Simulation summary

Cs5Nb2S4Br9 (Immm), at 300 K by r2SCAN+rVV10 → median heat-carrier MFP 9.9 nm, median speed of heat-carrying phonons 1.2 km s⁻¹, median phonon scattering time for heat-carrying modes 7.6 ps
CoMnCrO₄ (#91), 600 K by r2SCAN+U → median heat-carrier MFP 39 nm, median speed of heat-carrying phonons 4.0 km s⁻¹, median phonon scattering time for heat-carrying modes 8.9 ps